Simulation summary

With hybrid DFT (HSE06), we obtain for an N dangling bond (backed by two Si) with added H near the interface of SiO2 on Si3N4 (4.4 Å into the amorphous Si3N4 from interface 1) (remark: one site in one model; a lower structure may be missing; not checked against measurements) a detachment energy of hydrogen as a free atom, with the charge state staying at 0 of 4.88 eV, a binding energy with respect to atomic H (positive = exothermic binding) at EF = EV of amorphous Si3N4 of 4.73 eV, a detachment energy of hydrogen as a free atom when the Fermi level lies at midgap of amorphous Si3N4 of 3.96 eV and an E_bind of H (isolated-atom reference, positive = stable against loss of the atom), EF at the amorphous Si3N4 CBM of 1.74 eV.
With hybrid DFT (HSE06), we obtain for defect complex of an oxygen vacancy and an added hydrogen atom near the a-SiO2/a-InGaZnO4 heterointerface (model 2) (5.7 Å into the amorphous SiO2 from interface 2) (remark: one site in one model; the passivant doesn't stay bonded at the defect; its depth differs with its charge; not checked against measurements) a binding energy with respect to atomic H (positive = exothermic binding) at EF = EV of amorphous InGaZnO4 of 4.88 eV and a detachment energy of hydrogen as a free atom when the Fermi level lies at midgap of amorphous InGaZnO4 of 3.56 eV.
With HISS, we obtain for O on As's site with added H near the interface of Al2O3 on As-terminated In0.5Ga0.5As(001) (4.4 Å into the In0.5Ga0.5As from interface 1, the upper As-terminated (001) face of In0.5Ga0.5As against Al2O3) (remark: one site in one model; its depth differs with its charge; not checked against measurements) a binding energy (BE) relative to gas-phase atomic H (EF − E_VBM = 0 in In0.5Ga0.5As, positive means bound) of 3.00 eV.
Calculations on In replacing one Si atom near the interface of the SiO2/Si(001) stack after H addition (3.6 Å into the Si from interface 1) with HISS (remark: one site in one model; not checked against measurements) yield a detachment energy of hydrogen as a free atom, with the charge state staying at 0 of 2.56 eV, a binding energy relative to an isolated H atom with the Fermi level at the Si valence band maximum (positive = bound) of 2.56 eV, an energy gained on binding a free hydrogen atom when the Fermi level lies at silicon mid-gap of 2.17 eV and a H detachment energy to a free atom (electron chemical potential at the Si conduction band bottom, positive if bound) of 1.47 eV.
Calculations on substitutional Al on an Zn site with added H near the amorphous HfO2/amorphous InGaZn4O7 interface (0.1 Å into the amorphous InGaZn4O7 from interface 1) with HISS (remark: one site in one model; not checked against measurements) yield a binding energy with respect to atomic H (positive = exothermic binding) at EF = EV of amorphous InGaZn4O7 of 5.92 eV, a detachment energy of hydrogen as a free atom when the Fermi level lies at midgap of amorphous InGaZn4O7 of 4.22 eV and an E_bind of H (isolated-atom reference, positive = stable against loss of the atom), EF at the amorphous InGaZn4O7 CBM of 2.53 eV.
Calculations on a Ge dangling bond (backed by two Ge and one Si) with added H near the interface of SiO2 on relaxed Si0.25Ge0.75(001) (0.5 Å into the Si0.25Ge0.75 from interface 2) with hybrid DFT (HSE06) (remark: one site in one model; a lower structure may be missing; this method missed its lab check) yield a detachment energy of hydrogen as a free atom, with the charge state staying at 0 of 3.27 eV, a binding energy (BE) relative to gas-phase atomic H (EF − E_VBM = 0 in Si0.25Ge0.75, positive means bound) of 3.27 eV, an Eb vs. free H atom (EF = Ev + Eg/2 in Si0.25Ge0.75, > 0 if bound) of 2.87 eV and a hydrogen binding energy referenced to the isolated atom in the n-type limit (Fermi energy at the CBM of Si0.25Ge0.75, positive if favorable) of 2.45 eV.
Calculations on Al on Zn's site with added H near the interface of amorphous Al2O3 on amorphous InGaZn4O7 (6.7 Å into the amorphous InGaZn4O7 from interface 1) with HISS (remark: one site in one model; not checked against measurements) yield a binding energy with respect to atomic H (positive = exothermic binding) at EF = EV of amorphous InGaZn4O7 of 5.62 eV, a detachment energy of hydrogen as a free atom when the Fermi level lies at midgap of amorphous InGaZn4O7 of 3.93 eV and an E_bind of H (isolated-atom reference, positive = stable against loss of the atom), EF at the amorphous InGaZn4O7 CBM of 2.23 eV.
With hybrid DFT (HSE06), we obtain for an O vacancy with added H near the interface of amorphous Al2O3 on amorphous InGaZnO4 (1.4 Å into the amorphous Al2O3 from interface 2) (remark: one site in one model; not checked against measurements) a detachment energy of hydrogen as a free atom, with the charge state staying at +1 of 4.01 eV.
With hybrid DFT (HSE06), we obtain for substitutional Ge on an In site with added H near the amorphous HfO2/amorphous In2O3 interface (3.1 Å into the amorphous In2O3 from interface 1) (remark: one site in one model; not checked against measurements) a detachment energy of hydrogen as a free atom, with the charge state staying at +2 of 4.72 eV.
With DFT (r2SCAN), we obtain for a silicon dangling bond (three carbon neighbors) with added hydrogen near the interface between SiO2 and the polar faces of 4H-SiC (model 2) (0.8 Å into the 4H-SiC from interface 1, the Si face, (0001), of 4H-SiC against SiO2) (remark: one site in one model; a lower structure may be missing; the same calculation in HSE06 missed its lab check) a detachment energy of hydrogen as a free atom, with the charge state staying at 0 of 3.77 eV, a hydrogen binding energy referenced to the isolated atom (εF = E_VBM of 4H-SiC, positive if favorable) of 2.50 eV, a hydrogen binding energy referenced to the isolated atom (Fermi energy at the center of the 4H-SiC bandgap, positive if favorable) of 3.77 eV and a binding energy with respect to free atomic hydrogen for a Fermi level at the 4H-SiC conduction-band edge (positive means favourable) of 3.69 eV.
With hybrid DFT (HSE06), we obtain for an N dangling bond (backed by three Ga) with added H near the interface of Al2SiO5 on GaN(0001) (1.2 Å into the GaN from interface 2, the N face, (000-1), of GaN against Al2SiO5) (remark: one site in one model; a lower structure may be missing; not checked against measurements) a detachment energy of hydrogen as a free atom, with the charge state staying at 0 of 4.86 eV, a binding energy (BE) relative to gas-phase atomic H (EF − E_VBM = 0 in GaN, positive means bound) of 4.86 eV, an Eb vs. free H atom (EF = Ev + Eg/2 in GaN, > 0 if bound) of 4.63 eV and a hydrogen binding energy referenced to the isolated atom in the n-type limit (Fermi energy at the CBM of GaN, positive if favorable) of 3.03 eV.
Calculations on V_O + H near the interface of a-Al2O3 on a-InGa3Zn2O8 (2.6 Å into the amorphous InGa3Zn2O8 from interface 1) with HISS (remark: one site in one model; the passivant doesn't stay bonded at the defect; not checked against measurements) yield a detachment energy of hydrogen as a free atom, with the charge state staying at +1 of 3.24 eV and an E_bind of H (isolated-atom reference, positive = stable against loss of the atom), EF at the amorphous InGa3Zn2O8 CBM of 2.05 eV.
Calculations on V_O + H near the interface of a-HfO2 on a-InGa3Zn2O8 (5.8 Å into the amorphous HfO2 from interface 1) with DFT (r2SCAN) (remark: one site in one model; a lower structure may be missing; the passivant doesn't stay bonded at the defect; not checked against measurements) yield a binding energy with respect to atomic H (positive = exothermic binding) at EF = EV of amorphous InGa3Zn2O8 of 4.85 eV, a detachment energy of hydrogen as a free atom when the Fermi level lies at midgap of amorphous InGa3Zn2O8 of 3.99 eV and an E_bind of H (isolated-atom reference, positive = stable against loss of the atom), EF at the amorphous InGa3Zn2O8 CBM of 3.14 eV.
Calculations on substitutional Al on an In site with added H near the amorphous HfO2/amorphous In3GaZn2O8 interface (6.9 Å into the amorphous In3GaZn2O8 from interface 1) with hybrid DFT (HSE06) (remark: one site in one model; includes a wider rearrangement of the stack; not checked against measurements) yield a binding energy with respect to atomic H (positive = exothermic binding) at EF = EV of amorphous In3GaZn2O8 of 5.59 eV, a detachment energy of hydrogen as a free atom when the Fermi level lies at midgap of amorphous In3GaZn2O8 of 4.45 eV and an E_bind of H (isolated-atom reference, positive = stable against loss of the atom), EF at the amorphous In3GaZn2O8 CBM of 3.32 eV.
With hybrid DFT (HSE06), we obtain for a Ge dangling-bond site (backing atoms Ge, Ge, O) with incorporated hydrogen in the vicinity of the interface of Al2O3 with (001)-oriented Ge (0.2 Å into the Ge from interface 2, the lower (001) face of Ge against Al2O3) (remark: one site in one model; a lower structure may be missing; not checked against measurements) a detachment energy of hydrogen as a free atom, with the charge state staying at 0 of 2.88 eV, a binding energy relative to an isolated H atom with the Fermi level at the Ge valence band maximum (positive = bound) of 2.53 eV, an energy gained on binding a free hydrogen atom when the Fermi level lies at germanium mid-gap of 2.70 eV and a H detachment energy to a free atom (electron chemical potential at the Ge conduction band bottom, positive if bound) of 2.37 eV.
Calculations on an O vacancy with added H near the interface of La-doped HfO2/SiO2 on Si(001) (0.2 Å into the amorphous HfO2 from interface 2, the first interface of SiO2 with HfO2) with HISS (remark: one site in one model; includes a wider rearrangement of the stack; a lower structure may be missing; not checked against measurements) yield a H detachment energy to a free atom (electron chemical potential at the Si conduction band bottom, positive if bound) of 2.27 eV.
Calculations on the nitrogen dangling bond (two silicon neighbors) with added hydrogen close to the interface between Si4O5N2 and (001) silicon (4.5 Å into the amorphous Si4O5N2 from interface 2) with DFT (r2SCAN) (remark: one site in one model; a lower structure may be missing; not checked against measurements) yield a binding energy relative to an isolated H atom with the Fermi level at the Si valence band maximum (positive = bound) of 4.36 eV, an energy gained on binding a free hydrogen atom when the Fermi level lies at silicon mid-gap of 3.98 eV and a H detachment energy to a free atom (electron chemical potential at the Si conduction band bottom, positive if bound) of 3.60 eV.
With HISS, we obtain for a Ga dangling bond (backed by three N) with added H near the interface of SiO2 on the polar faces of Al0.25Ga0.75N (0.5 Å into the Al0.25Ga0.75N from interface 1, the metal face, (0001), of Al0.25Ga0.75N against SiO2) (remark: one site in one model; a lower structure may be missing; the passivant doesn't stay bonded at the defect; the defect moves or rebonds away from this site; not checked against measurements) a binding energy (BE) relative to gas-phase atomic H (EF − E_VBM = 0 in Al0.25Ga0.75N, positive means bound) of 4.59 eV and an Eb vs. free H atom (EF = Ev + Eg/2 in Al0.25Ga0.75N, > 0 if bound) of 2.29 eV.
With DFT (r2SCAN), we obtain for substitutional Hf on an In site with added H near the amorphous Al2O3/amorphous In3GaZn2O8 interface (2.4 Å into the amorphous In3GaZn2O8 from interface 1) (remark: one site in one model; not checked against measurements) a binding energy with respect to atomic H (positive = exothermic binding) at EF = EV of amorphous In3GaZn2O8 of 4.42 eV, a detachment energy of hydrogen as a free atom when the Fermi level lies at midgap of amorphous In3GaZn2O8 of 3.83 eV and an E_bind of H (isolated-atom reference, positive = stable against loss of the atom), EF at the amorphous In3GaZn2O8 CBM of 3.24 eV.
Calculations on a Ge dangling-bond site (backing atoms Ge, Ge, O) with incorporated hydrogen in the vicinity of the interface of SiO2 with (001)-oriented Ge (0.6 Å into the Ge from interface 1) with DFT (r2SCAN) (remark: one site in one model; a lower structure may be missing; not checked against measurements) yield a detachment energy of hydrogen as a free atom, with the charge state staying at 0 of 3.16 eV, a binding energy relative to an isolated H atom with the Fermi level at the Ge valence band maximum (positive = bound) of 2.97 eV, an energy gained on binding a free hydrogen atom when the Fermi level lies at germanium mid-gap of 2.84 eV and a H detachment energy to a free atom (electron chemical potential at the Ge conduction band bottom, positive if bound) of 2.71 eV.
Calculations on an N dangling bond (backed by three Ga) with added H near the interface of SiO2 on the polar faces of GaN (1.1 Å into the GaN from interface 2, the N face, (000-1), of GaN against SiO2) with hybrid DFT (HSE06) (remark: one site in one model; a lower structure may be missing; not checked against measurements) yield a detachment energy of hydrogen as a free atom, with the charge state staying at 0 of 5.00 eV, a binding energy (BE) relative to gas-phase atomic H (EF − E_VBM = 0 in GaN, positive means bound) of 5.00 eV, an Eb vs. free H atom (EF = Ev + Eg/2 in GaN, > 0 if bound) of 5.00 eV and a hydrogen binding energy referenced to the isolated atom in the n-type limit (Fermi energy at the CBM of GaN, positive if favorable) of 3.40 eV.
Calculations on V_O + H near the interface of a-Al2O3 on a-SiO2 (0.6 Å into the amorphous Al2O3 from interface 1) with DFT (r2SCAN) (remark: one site in one model; not checked against measurements) yield a detachment energy of hydrogen as a free atom, with the charge state staying at 0 of 1.49 eV.
Calculations on Zn on In's site with added H near the interface of amorphous Al2O3 on bixbyite In2O3(001) (3.9 Å into the bixbyite In2O3 from interface 1) with DFT (r2SCAN) (remark: one site in one model; not checked against measurements) yield a BE w.r.t. free H atom (EF at bixbyite In2O3 VB edge, positive = bound) of 4.81 eV, a binding energy relative to an isolated H atom with the Fermi level at midgap of bixbyite In2O3 (positive = bound) of 4.23 eV and a binding energy with respect to free atomic hydrogen for a Fermi level at the conduction-band edge of bixbyite-type In2O3 (positive means favourable) of 3.40 eV.
With hybrid DFT (HSE06), we obtain for a Si dangling-bond site (backing atoms Si, Si, O) with incorporated hydrogen in the vicinity of the interface of HfO2 with (001)-oriented Si (0.6 Å into the Si from interface 2, the lower (001) face of Si against HfO2) (remark: one site in one model; a lower structure may be missing; this method missed its lab check) a detachment energy of hydrogen as a free atom, with the charge state staying at 0 of 3.57 eV, a binding energy relative to an isolated H atom with the Fermi level at the Si valence band maximum (positive = bound) of 3.25 eV, an energy gained on binding a free hydrogen atom when the Fermi level lies at silicon mid-gap of 3.57 eV and a H detachment energy to a free atom (electron chemical potential at the Si conduction band bottom, positive if bound) of 3.45 eV.
Calculations on the nitrogen dangling bond (two silicon neighbors) with added hydrogen close to the interface between Si3N4 and (001) silicon (1.4 Å into the amorphous Si3N4 from interface 2) with hybrid DFT (HSE06) (remark: one site in one model; a lower structure may be missing; not checked against measurements) yield a detachment energy of hydrogen as a free atom, with the charge state staying at 0 of 4.83 eV, a binding energy relative to an isolated H atom with the Fermi level at the Si valence band maximum (positive = bound) of 4.51 eV, an energy gained on binding a free hydrogen atom when the Fermi level lies at silicon mid-gap of 3.95 eV and a H detachment energy to a free atom (electron chemical potential at the Si conduction band bottom, positive if bound) of 3.39 eV.
Calculations on a Si vacancy with added H near the interface of HfO2/SiO2 on Si0.75Ge0.25(001) strained to Si (3.1 Å into the Si0.75Ge0.25 from interface 1, the upper (001) face of Si0.75Ge0.25 against SiO2) with DFT (r2SCAN) (remark: one site in one model; the defect moves or rebonds away from this site; an unsure charge correction; not checked against measurements) yield a binding energy (BE) relative to gas-phase atomic H (EF − E_VBM = 0 in Si0.75Ge0.25, positive means bound) of 0.19 eV, an Eb vs. free H atom (EF = Ev + Eg/2 in Si0.75Ge0.25, > 0 if bound) of -0.89 eV and a hydrogen binding energy referenced to the isolated atom in the n-type limit (Fermi energy at the CBM of Si0.75Ge0.25, positive if favorable) of -1.75 eV.
Calculations on V_O + H near the interface of a-HfO2 on a-SiO2 (1.2 Å into the amorphous HfO2 from interface 1) with hybrid DFT (HSE06) (remark: one site in one model; a nearby site is lower; a lower state of another sort isn't counted; a lower structure may be missing; the passivant doesn't stay bonded at the defect; not checked against measurements) yield a detachment energy of hydrogen as a free atom, with the charge state staying at +2 of 1.23 eV.
Calculations on a Si dangling bond (backed by three Si, a centre of the Pb family) with added H near the interface of interface between Si2N2O and Si(001) (0.9 Å into the Si from interface 1) with HISS (remark: one site in one model; a lower structure may be missing; the same calculation in HSE06 missed its lab check) yield a detachment energy of hydrogen as a free atom, with the charge state staying at 0 of 3.31 eV, a binding energy relative to an isolated H atom with the Fermi level at the Si valence band maximum (positive = bound) of 3.12 eV, an energy gained on binding a free hydrogen atom when the Fermi level lies at silicon mid-gap of 3.31 eV and a H detachment energy to a free atom (electron chemical potential at the Si conduction band bottom, positive if bound) of 3.30 eV.